monoclinic AgAu$_{5}$In [Cm, no. 8] was studied in optB86b-vdW (remark: doubtful: it includes the strain energy of another functional's geometry), where its heat of formation equals -0.09 eV/atom.